At the RPBE//rev-vdW-DF2 level, the (100) face of orthorhombic RhSi (Pnma, orthorhombic) (outer planes as cut: Si/Si/Rh/Rh at depths of 0.0/0.7/1.7/1.8 Å, axes: 5.6 × 3.1 × 6.4 Å) (remark: not checked against measurements) shows a surface energy (at mid-range chemical potentials) of 2.13 J m-2.

According to r2SCAN+rVV10, the band of the Hf-N stretch of NH2 bonded to Hf (mixed with the rock of NH2 bonded to Hf and Si; motion of the slab's own bonds; one mode per cell) at the reacting site after the step N-HfCl3* + NH3 → N-HfCl2(NH2)* + HCl (earlier: HfCl4 binds at N-H and loses Cl as HCl) on β-Si<sub>3</sub>N<sub>4</sub>(0001) with NH<sub>2</sub> and NH coverages of 6.0 and 6.0 nm⁻² (1.5 nm² cell) (remark: the product may have lower forms; less sure, as it couples to atoms that were held) has a relative contribution of the named vibration to the band of 40 %.

According to RPBE, the jump of one host Hf atom into a neighboring Hf vacancy in Hf2Si (I4/mcm) (3.3 Å jump with fractional vector -0.31, 0, -0.5) (remark: not checked against measurements) has an activation barrier for the jump of 3.01 eV.

According to transition-state theory on optB88-vdW//r2SCAN+rVV10 (no better than guessing on published processes), the initial uptake of WCl5 with no inhibitor on bare W(110) versus amorphous SiO2 with 4.1 OH per nm² (precursor at 10 Pa) (remark: r2SCAN+rVV10 missed its lab check on sticking probabilities; first steps on ideal surfaces, not a film's selectivity; one patch of a glass that a learned potential made; the slab has a lower form; this approach missed its lab check on selectivity; uptake on W(110) may be too high) has a log10[uptake rate on W(110) / uptake rate on SiO<sub>2</sub>] at 250 °C of 0.1, a log10[uptake rate on W(110) / uptake rate on SiO<sub>2</sub>] at 400 °C of 0.7 and a log10[uptake rate on W(110) / uptake rate on SiO<sub>2</sub>] at 550 °C of 1.2.

At the transition-state theory on rev-vdW-DF2//r2SCAN+rVV10 level, the reaction Si-H* + HfCp(NMe2)3 → Si-Hf(C5H5)(NMe2)2* + HNMe2 (HfCp(NMe2)3 = (cyclopentadienyl)tris(dimethylamido)hafnium) on Si(100)-(2×1):H with one H per dimer atom (1.18 nm² cell, gas at 10 Pa) (remark: this method missed its lab check on sticking probabilities) shows an Arrhenius activation energy at 250 °C, relative to the adsorbed state of 0.58 eV, a decadic logarithm of the rate coefficient in s⁻¹ for reaction out of the adsorbed state at 250 °C of 7.3, a decadic logarithm of the reverse reaction rate constant, k in s⁻¹, at 250 °C of 12.8 and a log10 of the probability of reaction per gas-surface collision at 250 °C of -6.6.

According to r2SCAN on r2SCAN+rVV10 geometries, the adsorbed product of the step O-Hf(MeCp)2(OMe)* + H2O + H2O → O-Hf(MeCp)2(OH)* + MeOH + H2O (earlier: Hf(MeCp)2Me(OMe) binds at O-H and loses Me as CH4) on low-cristobalite SiO<sub>2</sub> (101) facet terminated by single silanols at 4.9/nm² (coverage 0.61 per nm²) (remark: the product may have lower forms) has an adsorbate-induced VL shift vs. the surface before adsorption of -0.95 eV.

According to r²SCAN, an O atom (bonded to 1 In, 1 Ga and 1 Zn; 3.62 Å from the defect) at interstitial H (charge +1; as a hydroxyl; nearest metals Zn at 2.4 Å, Zn at 2.5 Å, In at 2.6 Å, Ga at 2.9 Å and In at 3.0 Å) in amorphous InGaZnO4 (cooled at 3 K/ps) (remark: such values missed their lab check; a learned potential made the glass; includes a lasting rearrangement of the glass) has a C_Q(¹⁷O) of 3.43 MHz and an asymmetry parameter of the nuclear quadrupole interaction of 0.65.

According to RPBE on r2SCAN+rVV10 geometries, a short-circuited Rh(111)/Hf<sub>0.5</sub>Zr<sub>0.5</sub>O<sub>2</sub>(111)/Rh(111) capacitor with the film in the ferroelectric Pca2_1 phase (6 cation planes thick, ordered alloy, fcc Rh strained to fit the film, abrupt single-domain model, polarization counted from cubic fluorite, polarized from bottom to top, with one O vacancy just above cation plane 1 from the bottom (by its place in the cubic fluorite), on a site that is fourfold in the bulk, one per 45 Å², neutral cell) (remark: not checked against measurements) has an uncorrected E<sub>vac</sub> relative to O<sub>2</sub> at 0 K of 3.46 eV.

At the RPBE//rev-vdW-DF2 level, *SiI<sub>2</sub>OCH<sub>3</sub> → *SiIOCH<sub>3</sub> + *I on TaSi<sub>2</sub>(10-12) (Si-terminated) (remark: not checked against measurements; a pose with a barely broken bond is lower; the surface itself rearranges) shows a reaction energy for separately adsorbed reactants and products of -0.08 eV.

At the DD-RSH-CAM level, N on O's site in wurtzite BeO (P63mc) shows a nearest-neighbour N–O distance, charge state +5 of 1.38 Å, a magnitude of the N displacement from its lattice site for defect charge +5 of 1.70 Å, a nearest-neighbour N–O distance, charge state +4 of 1.29 Å, a magnitude of the N displacement from its lattice site for defect charge +4 of 1.64 Å, a nearest-neighbour N–O distance, charge state +3 of 1.25 Å and a magnitude of the N displacement from its lattice site for defect charge +3 of 1.32 Å.

According to RPBE//r2SCAN+rVV10, a full inhibitor layer of (diethylamino)trimethylsilane (bound by SiMe3(NEt2) → SiC7H18N* + ½ H2) on bare copper(111) (1.48 nm² cell, 1.3 molecules per nm²) (remark: r2SCAN+rVV10 missed its lab check on layers' densities and losses; the full layer is unfavourable at 200 °C and 100 Pa; this layer may not form) has an average reaction energy per molecule of 1.63 eV and a reaction energy for reinstating the most weakly bound molecule in the layer of 2.05 eV.

According to B3LYP-D4/C-PCM with no outer waters, [Fe(C<sub>6</sub>H<sub>4</sub>O<sub>2</sub>)(H<sub>2</sub>O)<sub>4</sub>] in aqueous solution (octahedral, quintet, ligand bound by 2 phenolic O; ligand, in any protonation state: catecholate) has a shortest bond length from Fe to the ligand's phenolic O of 2.048 Å, a longest bond length from Fe to the ligand's phenolic O of 2.057 Å, a shortest Fe–O<sub>w</sub> bond distance of 2.200 Å and a longest Fe–water bond distance of 2.249 Å.

According to GGA-PBEsol, wurtzite-type AlN doped with silicon on 2.08% of the cation sites and carbon on 2.08% of the anion sites (stress-free, one quasi-random Al47SiCN47 cell) (remark: the same calculation in r2SCAN+rVV10 missed its lab check) has a kt² of 7.5 %.

According to ωB97X-D3(BJ), the reactant complex of the gas-phase ligand exchange MoOCl3 + SiH(CH3)3 → MoH(O)Cl2 + SiCl(CH3)3 (doublet) has a Mo–Cl distance (bond broken in the reaction) of 2.30 Å, a Mayer bond index of the Mo-Cl bond that the reaction cleaves of 0.97, a Si–H distance (bond broken in the reaction) of 1.54 Å, a Mayer bond index of the Si-H bond that the reaction cleaves of 0.57, a r_Mo–H (bond formed during the reaction) of 1.90 Å and a Mo-H Mayer bond order (bond formed by the reaction) of 0.31.

At the r2SCAN ΔSCF on r2SCAN+rVV10 geometries level, an N atom (in C8H27MoN4; bonded to H, 2 C and Mo; donating 2 H bonds to O; one of 3 alike) of reacted Mo(NMe2)4 (turned into C8H27MoN4 (with H3 from the slab, on O)) on TiN(111) slab capped by a complete O plane in place of the next N plane, with one O–H bond per three capping O atoms (coverage 1.08 per nm²) (remark: its lab check passed, but had no case like this; an idealized termination; other products may be lower; the hole is probably overscreened in this small cell) shows a N 1s core-level binding energy relative to E<sub>F</sub> (calibrated against one experimental peak) of 400.35 eV, a N 1s binding energy shift relative to the substrate peak of 3.13 eV and a relaxation contribution to the N 1s chemical shift with respect to the substrate peak of 1.86 eV.

At the RPBE//PBE0-D3(BJ) level, the gas-phase reaction Al(hfac)Cl2 → Al(CF3C(O)CHCO)Cl2 + CF3 (hfac: hexafluoroacetylacetonate) (remark: not checked against measurements) shows a reaction enthalpy at 298 K of 332.8 kJ mol⁻¹.

At the r2SCAN on r2SCAN+rVV10 geometries level, a (111) slab in vacuum with 5 cation layers cleaved from bulk cubic HfO<sub>2</sub> (space group P-43m) (in-plane lattice relaxed, with areas as cut, bare, held to its symmetry) (remark: not checked against measurements) shows an energy of the parent bulk crystal relative to the bulk monoclinic (P21/c) phase of 176.4 meV per cation.

According to GGA-PBEsol, TiO<sub>2</sub> (anatase, 8 f.u.) with Al on 1 of the Ti sites and Cl on 1 of the O sites (lowest arrangement found, stress-free, space group P1, the ideal anatase cell's axes a ≤ b, single domain at 0 K and fixed strain) (remark: the same calculation in r2SCAN+rVV10 missed its lab check; the cell is polar, so this may be a frozen ferroelectric's response) has an average static dielectric constant of 44.8, a static ε<sub>r</sub> (E ∥ a) of 42.2, a b-axis static dielectric constant of 61.3 and a static ε<sub>r</sub> along c of 31.0.

At the harmonic transition-state theory on r2SCAN+rVV10//rev-vdW-DF2 level, the reaction cyclo[CH(SiH)CHCHCHCH]* → (Cp)* + SiH* on Si-terminated ZrSi2(021) (axes c < a < b) (remark: the same calculation in rev-vdW-DF2 missed its lab check on barriers) shows a log10 of the rate constant of the forward reaction in s⁻¹ at 200 °C of 9.9, a log10 of the rate constant of the forward reaction in s⁻¹ at 300 °C of 10.7, a log10 of the rate constant of the forward reaction in s⁻¹ at 400 °C of 11.2 and a log₁₀(k_−1/s⁻¹), reverse step, per site with θ = 1 for each reacting adsorbate, T = 300 °C of 5.0.

According to DD-RSH-CAM, Zr on As's site in As2Se3 (C2/m) (on the 4i site with 6 Se neighbours at a mean 2.68 Å) has a nearest-neighbour Zr–Se distance, charge state +1 of 2.61 Å, a magnitude of the Zr displacement from its lattice site for defect charge +1 of 0.11 Å, a nearest-neighbour Zr–Se distance, charge state -1 of 2.58 Å and a magnitude of the Zr displacement from its lattice site for defect charge -1 of 0.14 Å.

According to ωB97M-V//r2SCAN+rVV10, an inhibitor layer of acetic acid (bound by AcOH + OH* → C2H3O2* + H2O) on amorphous WO3 with 4.1 OH per nm² (a model of tungsten's native oxide) (1.46 nm² cell) (remark: r2SCAN+rVV10 missed its lab check on layers' densities and losses; another form might fill its gaps; one patch of a glass that a learned potential made) has a saturated surface coverage, with filling stopped when sites run out or the energy gain per further molecule is more than 0.5 eV below that of the first of 3.4 molecules per nm².

At the rev-vdW-DF2 level, ZnF<sub>2</sub>/Ir(111) shows a ΔZPE_ads of 0 eV, a net charge of the adsorbed species by Bader analysis of -0.30 e, an adsorption-induced work function change at a coverage of one adsorbate per 1.03 nm² of 1.12 eV and a highest harmonic vibrational frequency of the adsorbate of 618 cm-1.

At the r²SCAN level, an In atom (bonded to 5 O; to 6 O without the defect; 2.53 Å from the defect) at an O vacancy holding one H (charge +1; as H on metal; the missing O was bonded to 4 In; nearest metals In at 2.1 Å, In at 2.1 Å, In at 2.4 Å, In at 2.5 Å and In at 3.6 Å) in amorphous In-Zn oxide (In:Zn = 1:1) (remark: not checked against measurements; a learned potential made the glass; without the cell's charged background, about 0.2 eV higher per unit of positive charge; with the core hole its sign may differ) shows an initial-state indium 1s core-electron binding energy minus its mean value in the film without defects of 0.03 eV and an initial-state ΔBE(In 1s) vs. the same atom without the defect of 0.29 eV.

According to HSE06 on r2SCAN geometries, an O atom (bonded to 1 In and 2 Ga at 1.84 to 2.24 Å) in amorphous indium gallium zinc oxide with an atomic ratio of In:Ga:Zn = 2:2:1 (defect-free, quenched sample 8) (remark: such values missed their lab check; a learned potential made the glass) has a C_Q(¹⁷O) of -4.88 MHz.